Simulation summary

Fe1 Pt1 Rh6 (P-6m2, hexagonal) | r²SCAN | unscreened plasma frequency: 4.19 eV | RMS Fermi velocity: 2.92 ×10⁵ m/s | ρ_0 × λ: 9.03 ×10⁻¹⁶ Ω m² | minimum plasma frequency: 3.85 eV | Drude plasma energy (maximum over directions): 4.81 eV | product of resistivity and electron mean free path along the most favourable axis: 6.23 ×10⁻¹⁶ Ω m²
Ga4Bi3As (R3m) | r2SCAN+rVV10 | wavelength of the dip in reflectivity: 460 nm | reflectivity at the dip wavelength: 39 %
Ge1 Ni1 Pt2 (P4/mmm, tetragonal) | r²SCAN | net magnetic moment μ: 0.0 Bohr magnetons per atom
As3 Li1 Si2 (Cc, monoclinic) | r²SCAN | ΔE(VB1–VB2): 0.19 eV
H6 Ir1 K1 Rb2 (Fm-3m, cubic) | r²SCAN | number of electrons in occupied 4p states per Rb atom: 6.0 | rubidium 4p band centre (filled states only, valence band top at zero): -10.37 eV | number of electrons in occupied 3p states per K atom: 6.0 | potassium 3p band centre (filled states only, valence band top at zero): -14.06 eV | number of electrons in occupied 5d states per Ir atom: 8.1 | iridium 5d band centre (filled states only, valence band top at zero): -0.94 eV
C5H9N5S (P2_1/c, monoclinic) | r2SCAN+rVV10 | m_e*: 2.50 m0
TiTaIn2 (P4/mmm) | r²SCAN | unscreened intraband plasma energy: 3.51 eV | unscreened plasma energy (minimum over polarisation directions): 2.69 eV | lowest plasmon energy ħω_pl: 14.64 eV | solar absorptance of an opaque sample: 46 % | VLT (10 nm film): 26 % | bandwidth of hyperbolic dispersion: 0.00 eV
Al1 Au1 Cu2 Zn1 (P2_1/m, monoclinic) | r²SCAN | unscreened intraband plasma energy: 6.90 eV | unscreened plasma energy (minimum over polarisation directions): 6.75 eV | lowest plasmon energy ħω_pl: 12.66 eV | −ε_1/ε_2 at 633 nm: 1.5 | solar absorptance of an opaque sample: 23 % | VLT (10 nm film): 36 %
Ga7 La3 Ru2 (Cmmm, orthorhombic) | r²SCAN | number of electrons in occupied 5d states per La atom: 2.3 | mean energy of the filled lanthanum 5d states measured from the Fermi level: -2.29 eV | number of electrons in occupied 4f states per La atom: 0.1 | mean energy of the filled lanthanum 4f states measured from the Fermi level: -1.63 eV | number of electrons in occupied 4d states per Ru atom: 7.5 | mean energy of the filled ruthenium 4d states measured from the Fermi level: -2.97 eV
Ag1 Ga2 La1 Ni1 (P4/nmm, tetragonal) | r²SCAN | formation energy per atom: -0.5 eV per atom
Al2 Ba1 Sb2 (R-3m, rhombohedral) | r2SCAN+rVV10 | product of resistivity and electron mean free path along the least favourable axis: 857 ×10⁻¹⁶ Ω m²
Ge6 N11 Y3 (P4bm, tetragonal) | r²SCAN | m_e*: 0.70 m0
Rh1 S1 Se2 Y4 (P2/m, monoclinic) | r²SCAN | 400–700 nm absorption cross section per volume of a sphere in water in the small-particle limit: 15 μm²/μm³ | 700–1350 nm absorption cross section per volume of a sphere in water in the small-particle limit: 15 μm²/μm³
Ag4 Ca1 La3 (P4/mmm, tetragonal) | r²SCAN | L* (CIELAB colour): 77 | a* coordinate in CIELAB color space: -2 | CIELAB b*: 7 | C*: 7
Ba2 S2 Se2 Ta1 (I4/mmm, tetragonal) | r2SCAN+rVV10 | electronic density of states N(E_F) with SO coupling: 0.27 per eV per atom
Cs1 Np1 S3 Zn1 (Cmcm, orthorhombic) | HSE | calculated minimum vertical gap between the valence and conduction bands: 1.74 eV
Au1 Ba1 Zn1 (Immm, orthorhombic) | r²SCAN | nearest-neighbour Zn–Zn distance: 2.62 Å | nearest-neighbour Au–Zn distance: 2.63 Å | nearest-neighbour Ba–Au distance: 3.48 Å
NaCl-type ytterbium(II) sulfide | r²SCAN | unscreened intraband plasma energy: 1.25 eV | lowest plasmon energy ħω_pl: 13.15 eV | solar absorptance of an opaque sample: 70 % | VLT (10 nm film): 70 % | average interband dielectric loss factor ε″ over the 800–2500 nm band: 14
C3 Sc2 Ta1 (C2/m, monoclinic) | r²SCAN | bandwidth of hyperbolic dispersion: 0.00 eV | average interband dielectric loss factor ε″ over the 800–2500 nm band: 24
PtAlSi (F-43m) | r²SCAN | average interband dielectric loss factor ε″ over the 800–2500 nm band: 11
cubic LuCu5 | r²SCAN | stiffness matrix element C11: 184 GPa | stiffness matrix element C12: 102 GPa | stiffness matrix element C44: 44.1 GPa
Ba1 Tl2 (P6_3/mmc, hexagonal) | r²SCAN | average partial charge on barium by Bader partitioning: 1.21 e | average partial charge on thallium by Bader partitioning: -0.61 e
Cu1 Ga1 Mn1 Te4 (P4_122, tetragonal) | r2SCAN+rVV10 | site-projected magnetic moment of Cu: -0.08 μ_B | site-projected magnetic moment of Mn: 3.68 μ_B
Ba2Au15Sn2 (R-3m) | r²SCAN | unscreened plasma frequency: 3.72 eV | RMS Fermi velocity: 5.78 ×10⁵ m/s | ρ_0 × λ: 22.0 ×10⁻¹⁶ Ω m² | minimum plasma frequency: 3.07 eV | Drude plasma energy (maximum over directions): 4.76 eV | product of resistivity and electron mean free path along the most favourable axis: 14.7 ×10⁻¹⁶ Ω m²